First-principles data

| formula | space group | case | functional | work function [eV] |
|---|---|---|---|---|
| AsMoP(010) surface | Cmc21 | thickness t = 5.8 Å | DFT (PBEsol) | 4.85 |